Ga<sub>5</sub>Si<sub>2</sub>As<sub>5</sub> in P-42<sub>1</sub>c
functional: r²SCANh
formation energy: -0.3 eV atom⁻¹